Calculated properties

DD-RSH-CAM, as a correction to r2SCAN+rVV10 gives a (101)-oriented chalcopyrite CuAlS2 surface (I-42d) an ionisation energy by DD-RSH-CAM of 6.88 eV and an electron affinity by DD-RSH-CAM of 2.98 eV.
DD-RSH-CAM, as a correction to r2SCAN+rVV10 predicts that the (100) surface of LaSi3N5 (P212121) (remark: about 0.8 eV more on a face of like energy) has an ionisation energy by DD-RSH-CAM of 5.26 eV and an electron affinity by DD-RSH-CAM of -0.15 eV.
DD-RSH-CAM, as a correction to r2SCAN+rVV10 gives a (10-2)-oriented Na3InF6 surface (P21/c) (remark: about 1.1 eV more on a face of like energy) an ionisation energy by DD-RSH-CAM of 12.37 eV and an electron affinity by DD-RSH-CAM of 0.16 eV.
DD-RSH-CAM, as a correction to r2SCAN+rVV10 gives a (010)-oriented orthorhombic ZnSiN2 surface (Pna21) (atoms: as cut) an ionisation energy by DD-RSH-CAM of 7.15 eV and an electron affinity by DD-RSH-CAM of 1.54 eV.
DD-RSH-CAM, as a correction to r2SCAN+rVV10 predicts that the (100) surface of AgAsF6 (Fm-3m) (remark: the crystal distorts in a learned potential) has an ionisation energy by DD-RSH-CAM of 11.41 eV and an electron affinity by DD-RSH-CAM of 3.01 eV.
DD-RSH-CAM, as a correction to r2SCAN+rVV10 predicts that a (011)-oriented BaTeS3 surface (Pnma) (remark: about 0.6 eV more on a face of like energy) has an ionisation energy by DD-RSH-CAM of 5.49 eV and an electron affinity by DD-RSH-CAM of 2.36 eV.
DD-RSH-CAM, as a correction to r2SCAN+rVV10 predicts that a (110)-oriented InGa2AlO6 surface (C2/c) (remark: about 0.6 eV more on a face of like energy) has an ionisation energy by DD-RSH-CAM of 8.96 eV and an electron affinity by DD-RSH-CAM of 3.53 eV.
DD-RSH-CAM, as a correction to r2SCAN+rVV10 predicts that a (101)-oriented In4Sb2Se9 surface (P21/m) has an ionisation energy by DD-RSH-CAM of 5.42 eV and an electron affinity by DD-RSH-CAM of 3.73 eV.
DD-RSH-CAM, as a correction to r2SCAN+rVV10 predicts that a (001)-oriented Ruddlesden-Popper Ba2ZrO4 surface has an ionisation energy by DD-RSH-CAM of 5.34 eV and an electron affinity by DD-RSH-CAM of -0.59 eV.
DD-RSH-CAM, as a correction to r2SCAN+rVV10 predicts that a (110)-oriented Ba2SrTi2O7 surface (I4/mmm) has an ionisation energy by DD-RSH-CAM of 7.09 eV and an electron affinity by DD-RSH-CAM of 2.50 eV.
DD-RSH-CAM, as a correction to r2SCAN+rVV10 gives a (110)-oriented tetragonal rutile SnO2 surface an ionisation energy by DD-RSH-CAM of 10.17 eV and an electron affinity by DD-RSH-CAM of 6.36 eV. Experiment gives SnO2 (P42/mnm) an ionisation energy of 8.6 eV and an electron affinity of 4.9 eV.
DD-RSH-CAM, as a correction to r2SCAN+rVV10 gives a (0001)-oriented Cs3Bi2Br9 surface (P-3m1) (against: water) (remark: the crystal distorts in a learned potential) an ionisation energy by DD-RSH-CAM of 7.04 eV and an electron affinity by DD-RSH-CAM of 2.99 eV.